Computed values

interstitial H in amorphous In-Ga-Mg oxide (In:Ga:Mg = 1:1:1), 154-atom sample no. 6 by HISS (remark: a learned potential made the glass; the activation energy is too high, to judge by measurements on In-Ga-Zn oxides) => long-range migration barrier from the deepest site (charge +1) 1.30 eV